Simulation summary

According to HSE06, tetragonal Ta-Co compound Ta<sub>7</sub>Co [I4/mmm] has an electronic density of states near the Fermi level (within about 0.2 eV) of 0.640 states/eV per atom, a near-E<sub>F</sub> spin polarization of -9.02 % and a maximum local spin moment of 1.821 Bohr magnetons.

At the PBEsol level, tetragonal lead tin titanium oxide (Pb<sub>2</sub>SnTiO<sub>6</sub>) [P4mm] shows a computed direct band gap of 2.223 eV.

At the HSE03+SOC level, orthorhombic BaCuSO [Pmmm] (uniaxial strain ∥ [001]: +0.75%) shows a computed electronic band gap of 0.00 eV.

According to PBEsol, tetragonal In<sub>3</sub>GaAs<sub>3</sub>P [P4/mmm] ((001) biaxial strain, ε = -1.2%) has a mean atomic volume of 20.7 Å³/atom.